Calculations on BeV2O6 (P43212, No. 96) with PET-MAD corrected by r²SCAN, by classical dynamics yield a linear expansion coefficient α_L averaged over 300–800 K of 18.8 10⁻⁶/K. With PET-MAD corrected by r²SCAN, by classical dynamics, we obtain for AlV2BO8 (I-4) (temperature: 800) a linear expansion coefficient α_L averaged over 300–800 K of 1.1 10⁻⁶/K.